Computed values

## ordered In₀.₅Al₀.₅P₀.₅Sb₀.₅ (Pmm2, orthorhombic)
GGA-PBE results
volume per atom: 28.0 Å3/atom